DFT results

Mg2SiO4 in Cmc21, Ho on Mg's site, site 4a at 0 0.11 0
functional: r2SCAN with HSE06 band edges
emission width at 300 K (hole capture at charge -1): 0.87 eV

Mn2SiO4 in Pnma, (100) surface, ending in Mn over 2 O
functional: r2SCAN+U
outer atoms move out from slab middle (Mn): -0.39 Å

In2Ti2O7 in C2/m, interstitial Ti
functional: r2SCAN with HSE06 band edges
unpaired electrons (charge +4): 0.00
unpaired electrons (charge +3): 1
unpaired electrons (charge +2): 0.00
unpaired electrons (charge +1): 1
unpaired electrons (charge 0): 2

P2S7 in P21/c, vacant S site, 4e site at (0.45, 0.1, 0.62), most favorable growth conditions for the defect
functional: r2SCAN+rVV10 with HSE06 band edges
remark: further charges may be stable
formation energy with Fermi level at valence band top (charge 0): 0.60 eV

magnesium tetraphosphide in P21/c, Mg vacancy migration, ion charge: 2, path: the easiest that leads in all three directions
functional: r2SCAN on a learned potential's paths
migration barrier in all three directions: 1.89 eV

orthorhombic Ca3AsN, Li substituting for Ca, Wyckoff 8d, x = 0.22, y = 0.02, z = 0.72
functional: hybrid DFT (HSE06)
transition level above valence band (0/-1): 0.00 eV
transition level below conduction band (0/-1): 1.70 eV

In2Se2.778O0.222 in P61, random alloy
functional: r2SCAN+rVV10
mean nearest neighbour distances (In–Se): 2.67 Å
mean nearest neighbour distances (In–O): 2.14 Å

Cr4GaAgS8(110) surface in F-43m, S (out of CrS) termination above Cr (out of CrS), S, AgGaCr2S4, S and CrS
functional: DFT (r2SCAN)
surface energy: 0.91 J/m2